| Crystal | Symmetry | System | measured | Theory | Result |
|---|---|---|---|---|---|
| ordered Si₀.₅Ge₀.₅ | Cm | - | - | hybrid DFT (HSE06) | calculated smallest direct gap 1.343 eV |
| zinc metasilicate | Cm | - | - | PBE+D4 | calculated band gap 1.10 eV |
| Ga₃V₃P₈ | P-6 | - | - | DFT (LDA) | calculated band gap 0.00 eV |
| PtTl₄ | Im-3m | - | - | DFT (r2SCAN) | lattice constant a 6.636 Å; density 11.51 g/cm³; mean distance to the nearest neighbour 2.873 Å; shortest distance from Tl to its first shell of neighbours 2.873 Å; longest distance from Tl to its first shell of neighbours 2.873 Å |
| indium monotelluride | - | two-dimensional structure | - | PBE0@PBE | calculated smallest direct gap 2.928 eV |
| ScInN2 | R-3m | -1.2% biaxial strain in the (0001) plane | - | DFT-PBEsol | calculated smallest direct gap 2.600 eV |
| iridium monosilicide | F-43m | - | - | DFT (r2SCAN) | density of states within about 0.2 eV of the Fermi level 0.353 states/eV per atom; mean Fermi velocity 8.780 10⁵ m/s |
| BaCuF₄ | Cmc2₁ | ε_[001] = -1%, uniaxial | - | DFT-PBEsol | density of states within about 0.4 eV of the Fermi level 0.336 states/eV per atom; energy relative to the unstrained cell 0.388 meV/atom; uniaxial stress, positive in tension -0.581 GPa |
| Mg₂CdWO₆ | Imm2 | - | - | HSE06@PBE | calculated smallest direct gap 3.444 eV |
| Zr₂Al₃C₄ | P6₃/mmc | -1% (11-20) biaxial strain | - | DFT-PBE | volume 11.9 Å³/atom |
| RbNaSe | F-43m | - | - | DFT-PBE | formation energy -0.97 eV/atom |
| 2H-AgGaO2 | P63/mmc | - | AgGaO2 (β, Pna21): band gap = 2.1 eV | PBE+D3(BJ) | calculated smallest direct gap 1.635 eV |